Simulation summary

Calculations on the (110) surface of tetragonal zircon BiVO4 in I41/amd (10.5 Å film) with HSE06 yield a conduction band minimum below the vacuum level of 4.80 eV.

Calculations on the (010) face of Na₂Zn₂S₃ (sodium zinc sulfide) in P2₁/c (film thickness 7.1 Å) with PBE yield a conduction band minimum below the vacuum level of 2.38 eV.

Calculations on the (001) surface of rock-salt PbSe in Fm-3m (12.4 Å film) with r2SCAN yield a conduction band minimum below the vacuum level of 3.33 eV. As measured, PbSe (Fm-3m) has an electron affinity of 4.2 eV.

With PBEsol+D3, we obtain for a sheet of ordered GaTe₀.₅Se₀.₅ in P3̄m1 (1L nanosheet) (remark: doubtful) a conduction band minimum below the vacuum level of 3.79 eV.

With LDA, we obtain for a sheet of SnGeF4 in P21 (2 layers) a conduction band minimum below the vacuum level of 2.89 eV.

Calculations on the (11-20) surface of AgTlSe2 in R3m (4.3 Å film) with PBEsol+D3(BJ) yield a conduction band minimum below the vacuum level of 4.51 eV.

Calculations on the (100) surface of In3PAs2 in Imm2 (8.5 Å film) with PBE yield a conduction band minimum below the vacuum level of 3.89 eV.

With PBE, we obtain for a (001) film of magnesium sulphide (MgS) (approx. thickness 10 Å, Cd instead of the outermost Mg) a conduction band minimum below the vacuum level of 4.44 eV.